compound, symmetry, functional, C11 [GPa], C12 [GPa], C44 [GPa]
Cs2MnHgF6, Fm-3m, PET-OMat-S (machine-learned potential), 33.95, 2.95, -2.27